Crystal  Symmetry  Theory  Result
InScY₂N₄  I-4m2  DFT-PBE  calculated smallest direct gap 0.845 eV
SnGaCaH  P3m1  MACE-MPA-0 (machine-learned potential)  lowest optical phonon at the zone centre (negative if imaginary) 125.0 cm⁻¹